Calculated properties

[BEEF-vdW] Ba1 In1 P1, film with its surfaces parallel to the (100) planes, about 8 Å thick (on the ordered crystal's own axes), with Ca for the outermost Ba: average DOS within approximately ±0.2 eV of the Fermi level = 0.270 states/eV per atom
[HSE06] Hf2 Pt3 S7 Se3, V(Se)× (site 1 of 3) in a sheet, 30-atom cell: calculated HOMO-LUMO energy gap ΔEHL = 1.203 eV
[HSE06] Ba3 Se3 Sr1 Te1 in Immm: Voigt–Reuss–Hill shear modulus = 22.20 GPa, Young's modulus (Voigt–Reuss–Hill average) = 55.51 GPa, E_mix (ref. Ba₄Se₃Te and Sr₄Se₃Te, both I4/mmm) = 9.319 meV/atom, isotropic Poisson ratio (VRH) = 0.250, speed of sound (longitudinal, polycrystalline) = 3.703 km s⁻¹, polycrystalline shear wave velocity = 2.137 km s⁻¹
[PBEsol] Cr1 Ni7 in P4/mmm, V(Ni)× (site 2 of 3), 32-atom cell: average DOS within approximately ±0.4 eV of the Fermi level = 1.584 states/eV per atom, net spin magnetization integrated over the cell = 0.293 Bohr magnetons, maximum spin magnetic moment on a single atom = 1.217 Bohr magnetons
[WC] Pb3 S1 Te3 Zn1 in Amm2: heat of formation = -0.3 eV/atom
[HSE06] Fe1 Ni6 Rh1 in P-6m2, V(Ni)× (site 2 of 2), 24-atom cell, from the pure elements (remark: doubtful: it includes the strain energy of another functional's geometry): energy of formation = 0.9 eV
[LAK] Cs2 I6 Po1 (111) in Fm-3m, 13.5 Å film (remark: doubtful: it includes the strain energy of another functional's geometry): E_surf = 0.1 J m⁻²
[SCAN+rVV10] As1 Bi1 K5 Rb1 in P-6m2: cell volume per atom = 42 Å³/atom
[HSE06] Ag1 Cu2 Ni1 (11-20) in R-3m, 6.6 Å film: calculated band-gap energy = 0.0 eV
[rev-vdW-DF2] LaPdP in P63/mmc, Pt substituting for Pd, 1 in 8 (remark: doubtful: it includes the strain energy of another functional's geometry): substitution energy E_sub = -0.2 eV
[mTASK] C3 Sc4 in I-43d, Pb(Sc), 1 in 16: net spin magnetization integrated over the cell = 1 Bohr magnetons, maximum spin magnetic moment on a single atom = 0.107 Bohr magnetons
[TASK] Ag1 F1 Ra1 S1 (100) in P4/nmm, 8.6 Å film: VBM depth below vacuum = 3.8 eV